First-principles data

When CFLa2 (P-3m1, trigonal) is calculated with r²SCAN, the V/N is 22.3 Å3/atom. We ran PBEsol, harmonic on Be4Li3Si4 (I4/mmm, tetragonal) (element: Li) and found that its Li RMS thermal displacement per Cartesian direction at 298 K from PBEsol is 0.167 Å.